Simulation summary

Formula, Symmetry, Case, Method, Remark, Result
LiFe₆SnGe₃, R3m, -, DFT-PBE, -, density of states within about 0.4 eV of the Fermi energy 0.758 states/eV per atom; spin polarisation of the electronic states near the Fermi level -34.40 %; maximum atom-resolved spin moment 2.138 μ_B
Zr2TiSnTe8, P2/m, +3% uniaxial strain along [100], DFT (LDA), -, density of states within about 0.4 eV of the Fermi energy 0.445 states/eV per atom; E(ε) − E(0) 2.471 meV/atom; uniaxial stress (tension positive) 0.957 GPa
W₃ReS₄Se₄, P6̄m2, -, DFT (LDA), -, density of states within about 0.4 eV of the Fermi energy 0.234 states/eV per atom; spin polarisation of the electronic states near the Fermi level 7.90 %; maximum atom-resolved spin moment 0.220 μ_B
GaB₅N₅P, P3m1, "+2.4% (0001) biaxial strain, out-of-plane dimension fixed", GFN1-xTB (tight binding), doubtful: it relaxed to a cell whose proportions differ from the given one's by over 8%, "density of states within about 0.4 eV of the Fermi energy 0.264 states/eV per atom; E(ε) − E(0) 13.62 meV/atom; average in-plane normal stress (+ tensile, − compressive) 12.05 GPa"